DFT results

We ran rVV10 on a bromine atom occupying a sulfur lattice site (Br_S) (site 4 of 8) in WMo4S8Se2 (Cm, #8) (site fraction 1/24) (remark: doubtful: it relaxed to a cell whose proportions differ from the given one's by over 8%) and found that its calculated highest occupied to lowest unoccupied eigenvalue gap is 0.000 eV. We ran DFT (r2SCAN) on an YPtAg(010) slab (Cmcm, #63) (film 19.0 angstroms in thickness) and found that its DOS near EF (about ±0.2 eV) is 0.417 states/eV per atom. When a selenium atom occupying a sulfur lattice site (Se_S) (site 1 of 8) in TaW2MoS8 (Cm, #8) (site fraction 1/32) is calculated with r2SCAN+D3(BJ), the unit cell dimension a is 25.18 angstrom, the lattice constant b is 3.215 angstrom, the cell length c is 5.573 angstrom, the avg. dopant–NN distance (3 neighbors) is 2.533 angstrom and the change in average atomic volume is 0.428 %. When Cu substituting for Rh (13-fold site) in MoRh3Al2 (P4/mmm) (1 in 12) is calculated with DFT (r2SCAN), the DOS near EF (about ±0.4 eV) is 0.423 states/eV per atom. When a neutral niobium-on-vanadium antisite defect (Nb_V) (site 2 of 3) in NbVC (P3m1, #156) (36-site supercell, all Δμ = 0 relative to the elemental phases) is calculated with r2SCAN-L (remark: doubtful: it includes the strain energy of another functional's geometry), the formation enthalpy is -0.02 eV. We ran hybrid DFT (HSE06) on CdHgZn2S3Se (Cm) and found that its avg. distance from Hg to its 4 NNs is 2.565 angstrom and its avg. distance from Cd to its 4 NNs is 2.547 angstrom. When a phosphorus atom occupying a sulfur lattice site (P_S) in MgAg2GeS4 (I-4, #82) (site fraction 1/16) is calculated with MS0 (remark: doubtful: it includes the strain energy of another functional's geometry), the energy of substitution is 1.79 eV. When S substituting for O (6-fold site) in hexagonal La2O3 (P-3m1) (1 in 18) is calculated with r2SCAN+D3(BJ), the energy of substitution is 1.86 eV. We ran DFT (PBEsol) on the (101) surface of tetragonal YNbO4 (I41/a) (14.0 Å film) and found that its VBM depth below vacuum is 5.50 eV. We ran DFT (PBEsol) on InGa4Bi (F-43m, #216) and found that its unit cell dimension a is 8.019 angstrom. When a Zn4O3S(100) slab (I-42m, #121) (film 9.6 angstroms in thickness) is calculated with BLYP, the VBM depth below vacuum is 4.04 eV. We ran HISS on an InTaO3(100) slab (C2/m, #12) (film 9.5 angstroms in thickness) and found that its calculated band gap is 1.59 eV.